With r2SCAN, we obtain for P_{i} migration in rhodium (Fm-3m) (rate-limiting transition state for 3D diffusion, P adjacent to 4 Rh) a d_min(P-Rh) of 2.05 Å, a distance between the P atom and the closest Rh site of the perfect lattice of 1.56 Å and a P hop length of 1.64 Å.